Calculated properties

| formula | case | functional | mean internuclear distance r of the bonds taking part in the stretch [angstrom] |
|---|---|---|---|
| (101) surface of α-cristobalite SiO2 with 4.9 Q³ silanols/nm² | band of the antisymmetric Mo-Cl stretch of Cl bonded to Mo (the higher in wavenumber of 2 such; one mode per cell) at the reacting site before the step O-MoCl4* + AlEt3 → O-MoEtCl3* + AlEt2Cl (earlier: MoCl5 binds at O-H and loses Cl as HCl), cell covering 1.6 square nanometres | PBEsol | 2.236 |